First-principles data

ωB97M-V without VV10//ωB97X-D3(BJ) predicts that gaseous YCl3(AsH3) (name: (arsine)trichloroyttrium) (remark: not checked against measurements) has a mean static electronic polarizability of 16.7 Å³.

ωB97M-V without VV10//ωB97X-D3(BJ) gives gaseous TaCl4(SMe) (name: tetrachloro(methanethiolato)tantalum) (remark: not checked against measurements) a mean static electronic polarizability of 20.4 Å³.

ωB97M-V without VV10//ωB97X-D3(BJ) gives gaseous HfCpBr (name: bromo(cyclopentadienyl)hafnium) (remark: not checked against measurements; a ground state's spin is unsure; spin-contaminated) a mean static electronic polarizability of 18.6 Å³.

ωB97M-V without VV10//ωB97X-D3(BJ) gives gaseous CoF(OH) (name: fluoro(hydroxo)cobalt) (remark: not checked against measurements) a mean static electronic polarizability of 4.56 Å³.

ωB97M-V without VV10//ωB97X-D3(BJ) gives gaseous GaCl2(NSi2H6) (name: dichloro(disilylamido)gallium) (remark: not checked against measurements) a mean static electronic polarizability of 16.7 Å³.

ωB97M-V without VV10//ωB97X-D3(BJ) predicts that gaseous SiMe2(iBu) (name: isobutyldimethylsilicon) (remark: not checked against measurements) has a mean static electronic polarizability of 16.3 Å³.

ωB97M-V without VV10//ωB97X-D3(BJ) predicts that gaseous BH2(NMe3) (name: dihydrido(trimethylamine)boron) (remark: not checked against measurements) has a mean static electronic polarizability of 11.2 Å³.

ωB97M-V without VV10//ωB97X-D3(BJ) gives gaseous AuCl3 (name: gold trichloride) (remark: not checked against measurements) a mean static electronic polarizability of 13.0 Å³.

ωB97M-V without VV10//ωB97X-D3(BJ) gives gaseous Sn(allyl)Me3 (name: (allyl)trimethyltin) (remark: not checked against measurements) a mean static electronic polarizability of 17.6 Å³.

ωB97M-V without VV10//ωB97X-D3(BJ) predicts that gaseous P(OMe)3 (name: trimethoxyphosphine) (remark: not checked against measurements) has a mean static electronic polarizability of 11.4 Å³.

ωB97M-V without VV10//ωB97X-D3(BJ) gives gaseous RuCl3(NH2) (name: amidotrichlororuthenium) (remark: not checked against measurements) a mean static electronic polarizability of 14.3 Å³.

ωB97M-V without VV10//ωB97X-D3(BJ) predicts that gaseous IrF (name: iridium monofluoride) (remark: not checked against measurements) has a mean static electronic polarizability of 6.17 Å³.

ωB97M-V without VV10//ωB97X-D3(BJ) gives gaseous Ge2 (name: digermanium) (remark: not checked against measurements) a mean static electronic polarizability of 14.4 Å³.

ωB97M-V without VV10//ωB97X-D3(BJ) predicts that gaseous Ir(Me-amd) (name: (N,N'-dimethylacetamidinato)iridium) (remark: not checked against measurements) has a mean static electronic polarizability of 17.6 Å³.

ωB97M-V without VV10//ωB97X-D3(BJ) predicts that gaseous CuCp(PMe3) (name: (cyclopentadienyl)(trimethylphosphine)copper) (remark: not checked against measurements) has a mean static electronic polarizability of 21.5 Å³.

ωB97M-V without VV10//ωB97X-D3(BJ) predicts that gaseous MoMeCl4 (name: tetrachloro(methyl)molybdenum) (remark: not checked against measurements) has a mean static electronic polarizability of 17.8 Å³.

ωB97M-V without VV10//ωB97X-D3(BJ) gives gaseous AuMe2(PMe3) (name: dimethyl(trimethylphosphine)gold) (remark: not checked against measurements) a mean static electronic polarizability of 20.4 Å³.

ωB97M-V without VV10//ωB97X-D3(BJ) gives gaseous MoOF (name: fluorooxomolybdenum) (remark: not checked against measurements) a mean static electronic polarizability of 7.14 Å³.

ωB97M-V without VV10//ωB97X-D3(BJ) predicts that gaseous i-C3F7I (name: heptafluoro-2-iodopropane) (remark: not checked against measurements) has a mean static electronic polarizability of 11.3 Å³.

ωB97M-V without VV10//ωB97X-D3(BJ) gives gaseous Ru(CO)2(PH3) (name: dicarbonyl(phosphine)ruthenium) (remark: not checked against measurements) a mean static electronic polarizability of 15.4 Å³.

ωB97M-V without VV10//ωB97X-D3(BJ) predicts that gaseous MoO2(acac) (name: (acetylacetonato)dioxomolybdenum) (remark: not checked against measurements) has a mean static electronic polarizability of 16.8 Å³.

ωB97M-V without VV10//ωB97X-D3(BJ) predicts that gaseous [MgBr2]2 (name: magnesium dibromide dimer) (remark: not checked against measurements) has a mean static electronic polarizability of 18.7 Å³.

ωB97M-V without VV10//ωB97X-D3(BJ) predicts that gaseous HfBr(NMe2)3 (name: bromotris(dimethylamido)hafnium) (remark: not checked against measurements) has a mean static electronic polarizability of 25.1 Å³.

ωB97M-V without VV10//ωB97X-D3(BJ) predicts that gaseous Ge(NH2)2 (name: diamidogermanium) (remark: not checked against measurements) has a mean static electronic polarizability of 7.87 Å³.

ωB97M-V without VV10//ωB97X-D3(BJ) gives gaseous Co(allyl)(CO)2 (name: (allyl)dicarbonylcobalt) (remark: not checked against measurements) a mean static electronic polarizability of 14.1 Å³.

ωB97M-V without VV10//ωB97X-D3(BJ) gives gaseous TiHCl (name: chlorohydridotitanium) (remark: not checked against measurements) a mean static electronic polarizability of 9.46 Å³.

ωB97M-V without VV10//ωB97X-D3(BJ) gives gaseous TiCl(OMe)2 (name: chlorodimethoxotitanium) (remark: not checked against measurements) a mean static electronic polarizability of 13.0 Å³.

ωB97M-V without VV10//ωB97X-D3(BJ) predicts that gaseous Si(O)MeCl (name: chloro(methyl)oxosilicon) (remark: not checked against measurements) has a mean static electronic polarizability of 7.96 Å³.

ωB97M-V without VV10//ωB97X-D3(BJ) gives gaseous SiCl2(CO) (name: carbonyldichlorosilicon) (remark: not checked against measurements) a mean static electronic polarizability of 10.8 Å³.

ωB97M-V without VV10//ωB97X-D3(BJ) gives gaseous InCl3(NH3) (name: amminetrichloroindium) (remark: not checked against measurements) a mean static electronic polarizability of 13.2 Å³.

ωB97M-V without VV10//ωB97X-D3(BJ) gives gaseous AlMe3(PH3) (name: trimethyl(phosphine)aluminium) (remark: not checked against measurements) a mean static electronic polarizability of 14.4 Å³.

ωB97M-V without VV10//ωB97X-D3(BJ) gives gaseous ZnMe(OEt) (name: ethoxo(methyl)zinc) (remark: not checked against measurements) a mean static electronic polarizability of 10.1 Å³.